Relaxed structures from a DFT study of the aqueous cleavage of the Si-H bond of Si(OSiH3)2(SiH3)-H (a cluster model of silicon's native oxide) by HF2⁻ with NH4⁺; 3 further explicit waters, its parts already together

They can include metastable forms and fragments. Learned potentials proposed many of the starting structures.

The reactants' complex (2 F, 21 H, 1 N, 5 O and 4 Si atoms, singlet), relaxed in B3LYP-D4 in a continuum of water:
33
pbc="F F F"
Si 0.248 2.148 -1.472
O -0.741 0.903 -0.992
Si -1.392 -0.487 -1.617
Si -2.693 0.022 -3.503
O -0.19 -1.481 -2.098
Si 0.804 -2.78 -1.914
H -2.171 -1.101 -0.52
F 0.164 -1.969 1.082
F -1.124 -1.122 2.773
N 2.249 -0.198 1.031
O 1.099 1.993 2.352
O -1.472 1.356 1.756
O 0.87 -0.052 4.35
H -0.042 2.487 -2.885
H 1.663 1.732 -1.336
H -0.033 3.302 -0.592
H -1.842 0.568 -4.593
H -3.362 -1.211 -3.997
H -3.738 1.026 -3.167
H 1.176 -3.242 -3.274
H 0.109 -3.877 -1.202
H 2.033 -2.385 -1.189
H -0.473 -1.582 1.89
H 3.03 -0.561 1.586
H 1.477 -0.902 1.01
H -1.434 0.455 2.155
H 2.576 -0.015 0.077
H 1.895 0.688 1.465
H 1.318 2.929 2.234
H -1.359 1.196 0.799
H 0.136 1.898 2.13
H 0.141 -0.478 3.85
H 1.076 0.739 3.815

The products' complex (2 F, 21 H, 1 N, 5 O and 4 Si atoms, singlet), relaxed in B3LYP-D4 in a continuum of water:
33
pbc="F F F"
Si 2.869 -1.012 -1.373
O 1.32 -1.03 -0.784
Si 0.724 -0.869 0.779
Si 0.461 -2.682 2.244
O 0.397 0.715 1.241
Si 1.349 1.842 1.997
H 0.778 1.932 -1.401
F 2.369 -0.722 1.405
F -0.894 -1.038 0.171
N -2.142 1.648 0.292
O -0.6 -0.933 -2.82
O -3.383 -0.798 1.269
O -2.115 1.319 -2.5
H 2.742 -1.169 -2.842
H 3.554 0.269 -1.086
H 3.664 -2.141 -0.835
H 0.698 -2.247 3.65
H 1.473 -3.737 1.947
H -0.878 -3.332 2.203
H 0.507 3.058 2.114
H 2.556 2.172 1.206
H 1.741 1.395 3.354
H -2.138 1.591 -0.755
H -1.538 0.529 -2.657
H -1.204 1.377 0.648
H -2.379 2.597 0.595
H -2.828 0.968 0.666
H 0.036 -0.991 -2.071
H -0.049 -0.933 -3.617
H -2.527 -1.102 0.904
H -4.056 -1.234 0.725
H 1.177 2.508 -1.695
H -1.683 2.046 -2.973

An intermediate (2 F, 21 H, 1 N, 5 O and 4 Si atoms, singlet), relaxed in B3LYP-D4 in a continuum of water:
33
pbc="F F F"
Si -1.771 -2.324 -1.201
O -1.76 -0.927 -0.33
Si -0.601 -0.423 0.93
Si -1.461 -1.804 2.63
O 0.718 -0.977 0.022
Si 2.238 -1.482 0.427
H -0.975 0.999 0.758
F -1.482 1.792 -3.074
F 0.589 0.145 2.227
N 2.08 2.369 1.7
O 0.907 0.573 -2.344
O -3.074 1.094 -1.409
O 2.409 2.459 -1.066
H -1.285 -3.462 -0.379
H -0.92 -2.222 -2.414
H -3.166 -2.597 -1.629
H -1.974 -0.972 3.757
H -2.583 -2.686 2.2
H -0.403 -2.686 3.202
H 2.774 -2.198 -0.756
H 3.131 -0.339 0.734
H 2.201 -2.406 1.584
H 3.009 2.291 2.128
H 1.626 3.22 2.046
H 1.508 1.534 1.959
H -2.188 1.502 -2.386
H 2.181 2.419 0.652
H 0.717 -0.038 -1.602
H 0.044 0.961 -2.594
H -2.635 0.312 -0.96
H -3.892 0.752 -1.803
H 2.191 3.32 -1.454
H 1.847 1.802 -1.556
